r2SCAN+U gives SrNp2F11 in Ibam a spin polarization of the current of 100 %.

r2SCAN+rVV10 gives RbBeTiTe3 in P21/m a spin polarization of the current of 100 %.

r2SCAN+U+rVV10 gives NaW2O2Cl6 in Imm2 a spin polarization of the current of 20 %.

r2SCAN+rVV10 predicts that CsEuAg2Te4 in P4mm has a spin polarization of the current of -33 %.

r²SCAN gives Ca2RhO4 in I41/acd a spin polarization of the current of -100 %.

r2SCAN+rVV10 gives NbVSe5 in P21/m a spin polarization of the current of 11 %.

r²SCAN gives Na4AuPu3S8 in C2/m a spin polarization of the current of -8 %.

r2SCAN+U+rVV10 predicts that Rb2CuBr3Cl in Immm has a spin polarization of the current of -90 %.

r²SCAN predicts that Ba2RhO4 in I41/acd has a spin polarization of the current of -99 %.

r²SCAN gives Cs3Na2LaF9 in P-3m1 a spin polarization of the current of -100 %.

r2SCAN+rVV10 gives Cs3NaU2S6 in C2/m a spin polarization of the current of 100 %.

r²SCAN gives Ba3CrS5 in P63/mcm a spin polarization of the current of -3 %.

r2SCAN+U gives BaYCoMnO5 in Cm a spin polarization of the current of 8 %.

r²SCAN predicts that Eu2Ta2O7 in Cmcm has a spin polarization of the current of -48 %.

r2SCAN+rVV10 gives Sr2Eu2Bi2O in I4/mmm a spin polarization of the current of 100 %.

r2SCAN+U predicts that CuMg4O5 in I4/mmm has a spin polarization of the current of -100 %.